rev-vdW-DF2 gives In in place of one Si atom 0.5 Å below the Si-terminated tetragonal WSi2(112) surface a vertical position of In above the clean surface's outermost atoms of 0.11 Å, an off-centre displacement of the indium atom of 0.63 Å, a shortest In–Si distance of 2.78 Å, a shortest In–W distance of 2.91 Å, an atoms-in-molecules (AIM) charge of indium of 0.26 e and a largest atomic displacement in the host lattice of 0.18 Å. transition-state theory on optB88-vdW//r²SCAN+rVV10 predicts that tetrakis(dimethylamido)hafnium adsorbed on a full inhibitor layer of methanethiol (bound by MeSH → CH3S* + ½ H2; 8.1 per nm²) on bare W(110) surface (10 Pa gas pressure, 1.48 nm² cell) (remark: not checked against measurements; with estimated vibrations) has a log10 of the equilibrium site occupancy (fraction of sites) by the intact molecule at 250 °C, neglecting reactions of -7.0. r²SCAN-D4/SMD//B3LYP-D4 with no outer waters gives the aqueous conversion of [TeO2(OH)4]²⁻ (octahedral, singlet) to [TeO4]²⁻ (tetrahedral, singlet) (equation balanced using liquid H2O) (remark: not checked against measurements) a standard-state Gibbs free energy change (25 °C) of -2.2 kJ mol⁻¹. rev-vdW-DF2 gives Nb(CH₃)₂/NbSi₂(101̄2) (Si-terminated) (remark: a bond is so stretched that an adsorbate may be little more than its pieces) a smallest bond length between Nb of the adsorbate and Si of the surface of 2.52 Å, a shortest Nb-Nb bond length at the adsorbate/surface interface of 2.78 Å, a smallest bond length between C of the adsorbate and Si of the surface of 1.94 Å, a smallest bond length between C of the adsorbate and Nb of the surface of 2.56 Å, a max. C-H bond length (adsorbate) of 1.12 Å and a Nb–C bond length in the adsorbate of 2.30 Å. LC-ωPBE-D3(BJ)/SMD//B3LYP-D4 with no outer waters predicts that the aqueous conversion of [Cu(C7H3NO4)(H2O)2] (square pyramidal, doublet, ligand bound by 2 carboxyl O and 1 ring N) to [Cu(C7H3NO4)(H2O)] (square planar, doublet, ligand bound by 2 carboxyl O and 1 ring N) (balanced by liquid water; ligand, in any protonation state: dipicolinate) (remark: not checked against measurements) has a standard-state Gibbs free energy change (25 °C) of 2.8 kJ mol⁻¹. ωB97M-V//ωB97X-D3(BJ) predicts that gaseous Ru(CO)2(PMe3) (name: dicarbonyl(trimethylphosphine)ruthenium) has a Ru-centred 4d character of the orbital holding the additional electron in the structurally relaxed anion of 37 %, a C-centred 2p character of the orbital holding the additional electron in the structurally relaxed anion of 21 %, a P-centred 3p character of the orbital holding the additional electron in the structurally relaxed anion of 9 %, a Ru-centred 5s character of the orbital holding the additional electron in the structurally relaxed anion of 9 %, an O-centred 2p character of the orbital holding the additional electron in the structurally relaxed anion of 8 % and a P-centred 3s character of the orbital holding the additional electron in the structurally relaxed anion of 5 %. LAK on r²SCAN geometries gives an O atom (bonded to 2 In and 1 Ga; 3.11 Å from the defect) at interstitial H (charge +1; as a hydroxyl; nearest metals In at 2.5 Å, Ga at 2.7 Å, In at 2.7 Å, In at 2.8 Å and In at 3.1 Å) in amorphous indium gallium zinc oxide with an atomic ratio of In:Ga:Zn = 2:1:1 (remark: such values missed their lab check; a learned potential made the glass) a C_Q (e²qQ/h) of ¹⁷O of 3.85 MHz. RPBE//r²SCAN+rVV10 gives the reaction BH3(g) + H* → BH2* + H2(g) (exchange with a surface group; the two bonds swap partners) at a surface Ge atom on H-terminated Ge(111) (lateral cell area of 1.25 nm²) (remark: not checked against measurements) an E_rxn (separated products vs. separated reactants) of 0.07 eV. r2SCAN predicts that w-GaN:Lu with Lu at 16.7% of cation sites ((0001) film, εxx = εyy = +1%, single SQS cell (Ga₄₀Lu₈N₄₈), single ferroelectric domain) (remark: not checked against measurements) has an elastic constant C11 of 288 GPa, an elastic constant C12 of 121 GPa, an elastic constant C13 of 107 GPa, an elastic constant C33 of 276 GPa and an elastic constant C44 of 85 GPa. B2GP-PLYP-D3(BJ)//ωB97X-D3(BJ) gives Cl atom loss from gaseous MoCl₂Br₃ to form MoClBr₃ (remark: not checked against measurements) a bond dissociation energy D_0 of 2.04 eV. optB88-vdW//r²SCAN+rVV10 gives the reaction O-H* + HfCl4 → O-HfCl3* + HCl at a full inhibitor layer of trimethoxy(phenyl)silane (bound by SiPh(OMe)3 + H* → SiC8H11O2* + CH4O; 2.1 per nm²), less one molecule per cell, on amorphous SiO₂ with 4.1 OH/nm² (slab cell with a surface area of 1.45 nm²) (remark: not checked against measurements; one patch of a glass that a learned potential made; the reference layer relaxed to a lower form; the slab has a lower form) a transition-state energy relative to the separated reactants of -0.78 eV, a transition-state energy relative to the adsorbed state of 0.67 eV, an ETS(inhibited) − ETS(uninhibited), each at its best site of -0.09 eV, a final-state energy with products adsorbed, relative to reactants at infinite separation of -1.08 eV and a reaction energy including product desorption, relative to the separated reactants of -0.65 eV. detailed balance with unit sticking on rev-vdW-DF2 gives CH2NH adsorbed on Al-terminated Al3Ti(110) (remark: this method missed its lab check on binding energies) a common logarithm of the desorption rate coefficient k_des in s⁻¹ at 200 °C of 1.6, a common logarithm of the desorption rate coefficient k_des in s⁻¹ at 300 °C of 4.4 and a common logarithm of the desorption rate coefficient k_des in s⁻¹ at 400 °C of 6.3. rev-vdW-DF2 gives cleavage of hydrogen from surface-bound CH₂OH, with HCHO and H both staying adsorbed, on Mo₃Si(110) terminated by silicon an oxygen-hydrogen distance in the activated complex (bond being broken) of 1.44 Å, a transition-state imaginary-mode wavenumber with immobile slab atoms, sign dropped of 1270 1/cm, a net Bader charge of the adsorbate at the transition state of -1.07 e and a zero-point energy correction to the forward activation energy of -0.22 eV. transition-state theory on optB88-vdW//r²SCAN+rVV10 predicts that the reaction [C6H13S]* + HfCp(NMe2)3 → NMe2* + [C6H13S]Hf(C5H5)(NMe2)2 (HfCp(NMe2)3 = (cyclopentadienyl)tris(dimethylamido)hafnium) at a full inhibitor layer of hexanethiol (bound by HexSH → C6H13S* + ½ H2; 6.1 per nm²), less one molecule per cell, on bare Cu(111) surface (10 Pa gas pressure, 1.48 nm² cell) (remark: not checked against measurements; a lower path may exist; a surface atom is drawn up, over an unknown barrier; an inhibitor lifts off the surface, over an unknown barrier; from a constrained structure, not a true saddle; with estimated vibrations) has a lg(k/s⁻¹) for the reaction starting from the adsorbed state, 250 °C of -40.1. r2SCAN predicts that wurtzite Al0.67Sc0.33N with Ge on 18.8% of the cation sites and compensating vacancies on 6.25% of the cation sites (stress-free, one quasi-random Al20Sc16Ge9N48 cell, single domain) (remark: the same calculation in r2SCAN+rVV10 missed its lab check) has a piezoelectric charge constant d33 of 20.8 pm/V, a piezoelectric charge constant d31 of -6.8 pm/V, a piezoelectric charge constant d15 of -2.2 pm/V and a d33,f with in-plane substrate clamping, along c of 13.06 pm/V. r²SCAN-D4//ωB97X-D3(BJ) predicts that gas-phase negative ion formation via e⁻ + HfCl₃(OH) → HfCl₂(OH)⁻ + Cl (remark: not checked against measurements) has a thermochemical reaction threshold ΔE(0 K) of 4.40 eV. r²SCAN+rVV10 predicts that the polar Pca2₁ phase of Hf₀.₅Zr₀.₅O₂ with 6.25 cat.% Nb and N on 3.12% of anion sites (stress-free, single Hf₁₅Zr₁₅Nb₂O₆₂N₂ special quasirandom structure, collective polarization reversal through the Pbcm intermediate with oxygen crossing the cation planes) has a mean anion displacement relative to the cations of 0.689 Å and a path-averaged Z* per anion of -2.03 e. transition-state theory on ωB97M-V//r²SCAN+rVV10 gives the reaction O-H* + HfCl4 → O-HfCl3* + HCl at a full inhibitor layer of 3-hexyne (bound by hexyne + H* → C6H11*; 2.5 per nm²), less one molecule per cell, on amorphous HfO₂ with 6.7 OH/nm² (10 Pa gas pressure, 1.19 nm² cell) (remark: not checked against measurements; one patch of a glass that a learned potential made; with estimated vibrations) a log10 of net reaction events per site per second at 150 °C, disregarding competing reactions of 4.1, a log10 of net reaction events per site per second at 250 °C, disregarding competing reactions of 4.1 and a log10 of net reaction events per site per second at 350 °C, disregarding competing reactions of 4.1. HSE06 predicts that ScRh₃C (Pm3̄m) (at the r2SCAN equilibrium geometry) (remark: its Fermi surface is small, so slight doping could change this greatly) has a mean Fermi velocity vF of 3.59 ×10⁵ m/s. PBEsol predicts that polar orthorhombic (Pca21) HfO2 with Be on 6.25% of the cation sites and compensating vacancies on 3.12% of the O sites (stress-free, one quasi-random Hf30Be2O62 cell) (remark: not checked against measurements) has an average high-frequency dielectric constant ε∞ of 4.95. rev-vdW-DF2 gives SiCl₂N(CH₃)₂ on MnP-type RhSi(011), Si-terminated, in the b < a < c axis setting (remark: this method missed its lab check) an E_form relative to CH₄, NH₃, SiH₄, HCl and H₂ gases of -2.37 eV. r²SCAN+rVV10 predicts that HfCl4 adsorbed on a full inhibitor layer of methanesulfonic acid (bound by MeSO3H + NH2* → CH3SO3* + NH3; 3.4 per nm²), less one molecule per cell, on a-Si₃N₄ with 4.3 NH₂/nm² and 4.3 NH/nm² (slab cell with a surface area of 1.16 nm²) (remark: not checked against measurements; a better pose may have been missed; one patch of a glass that a learned potential made; the slab has a lower form) has an energy change on adsorption of the intact molecule (negative if bound) of -1.19 eV. ωB97M-V//r²SCAN+rVV10 gives the reaction O-H* + HfCpCl3 → O-Hf(C5H5)Cl2* + HCl (HfCpCl3 = trichloro(cyclopentadienyl)hafnium) on hydroxylated monoclinic ZrO₂ (1̄11) surface with a bridging OH density of 4.5 nm⁻² (slab cell with a surface area of 1.33 nm²) (remark: r2SCAN+rVV10 missed its lab check on barriers; a higher saddle may lie on the way; an unconfirmed saddle) a transition-state energy relative to the separated reactants of -1.54 eV. r²SCAN+rVV10 predicts that the reaction C4H12NOSi* + H* → C4H13NOSi at a full inhibitor layer of bis(dimethylamino)dimethylsilane (bound by SiMe2(NMe2)2 + H* → SiC4H12N* + C2H7N; 2.0 per nm²) on amorphous TiO₂ with 4.1 OH/nm² (slab cell with a surface area of 1.46 nm²) (remark: one patch of a glass that a learned potential made) has a dTS(H–O) of the bond formed in the reaction of 1.26 Å, an O–H separation at the saddle point for the bond that breaks of 1.14 Å, a N–Ti separation at the saddle point for the bond that breaks of 2.35 Å, an O–Ti separation at the saddle point for the bond that breaks of 2.12 Å, a TS imaginary frequency (lower bound) of 759 1/cm and a zero-point vibrational energy correction to the reaction barrier of -0.10 eV. r²SCAN+rVV10//rev-vdW-DF2 gives WOI₃ (Pnnm) (remark: open d shells are described poorly without a U; only collinear orders in a small cell were searched) a total magnetization per formula unit of 0.00 μ_B and a largest atomic magnetic moment of 0.77 μ_B. r²SCAN-D4//ωB97X-D3(BJ) predicts that the gas-phase dissociation Ru(CO)2(N2) → Ru(CO)2 + N2 (remark: not checked against measurements) has a bond dissociation energy D_0 of 1.00 eV. r2SCAN predicts that an O atom (bonded to 3 In and 1 Ga; 3.68 Å from the defect) at an O vacancy holding two H (charge 0; as two H on metals; the missing O was bonded to 2 In, 1 Ga and 1 Zn; nearest metals Ga at 2.0 Å, In at 2.4 Å, Zn at 2.4 Å, In at 2.5 Å and In at 3.2 Å) in amorphous indium gallium zinc oxide with an atomic ratio of In:Ga:Zn = 4:1:1 (remark: not checked against measurements; a learned potential made the glass; with the core hole its sign may differ) has an initial-state O 1s core-level binding energy shift relative to the O average in the defect-free film of 0.00 eV and an initial-state oxygen 1s core-electron binding energy minus that of the same atom without the defect of -0.04 eV. LAK on r²SCAN geometries gives an O atom (bonded to 3 Ga; 3.49 Å from the defect) at an O vacancy (charge +2; the missing O was bonded to 3 Ga; nearest metals Ga at 2.2 Å, Ga at 2.4 Å, Ga at 2.7 Å, Ga at 3.4 Å and Ga at 3.5 Å) in Ga₂O₃ in the amorphous state (remark: such values missed their lab check; a learned potential made the glass) a C_Q (e²qQ/h) of ¹⁷O of 5.04 MHz. transition-state theory with Eckart tunneling on ωB97M-V//ωB97X-D3(BJ) gives the gas-phase ligand exchange BCl3 + AlH(CH3)2 → BHCl2 + Al(CH3)2Cl (remark: not checked against measurements; in ωB97M-V at 300 °C it's limited by collisions, so only an upper bound; overstated, as the saddle lies below the reactants) a log10 of the high-pressure-limit rate constant (cm³ molecule⁻¹ s⁻¹) at 100 °C of -9.5, a log10 of the high-pressure-limit rate constant (cm³ molecule⁻¹ s⁻¹) at 200 °C of -9.4, a log10 of the high-pressure-limit rate constant (cm³ molecule⁻¹ s⁻¹) at 300 °C of -9.4 and a log10 of the high-pressure-limit rate constant (cm³ molecule⁻¹ s⁻¹) at 400 °C of -9.3. LAK on r²SCAN geometries gives an O atom (bonded to 2 In and 2 Zn; 3.67 Å from the defect) at interstitial H (charge -1; as a hydroxyl; nearest metals Zn at 2.6 Å, In at 2.7 Å, In at 2.8 Å, Zn at 2.9 Å and In at 3.1 Å) in a-In-Zn-O (cation ratio In:Zn = 2:1) (remark: such values missed their lab check; a learned potential made the glass; it may ionize in a larger cell; metals trap two of the electrons, and in HSE06 such forms are almost never as stable as charge +1) a C_Q (e²qQ/h) of ¹⁷O of -2.76 MHz. rev-vdW-DF2 predicts that the (100) face of Al₃Ta (tantalum trialuminide) (I4/mmm) (axes: 3.8 × 3.8 × 8.6 Å) (remark: not checked against measurements) has a surface energy per unit area of 2.11 J/m2. ωB97M-V//r²SCAN+rVV10 with a CCSD(T) cluster correction gives the etch step (*Si)SiF3 + HCl(g) → *SiH + SiClF3(g) (HCl breaking the last Si-Si back bond; once the site has reacted with 2 HF) on dimer-reconstructed Si(100)-(2×1) surface with each dimer atom capped by one H (A = 1.18 nm² per surface cell) (remark: r2SCAN+rVV10 missed its lab check on barriers; a lower path may exist; other bonds change too) an intrinsic barrier from the adsorbed state of 2.16 eV, a transition-state energy relative to the separated reactants of 1.97 eV and a reverse barrier height referenced to the adsorbed products of 2.34 eV.